Calculated properties

compound; space group; case; method; cell parameter a [Å]; c-axis length [Å]; mass density [g/cm^3]; mean nearest-neighbour distance [Å]; minimum first-shell coordination distance d_min of Se [Å]; maximum first-shell bond length around selenium [Å]
trigonal CoPd3Se2Te2; P3m1; +2.4% biaxial strain parallel to (0001); DFT (PBE); 4.072; 11.04; 8.285; 2.667; 2.583; 2.823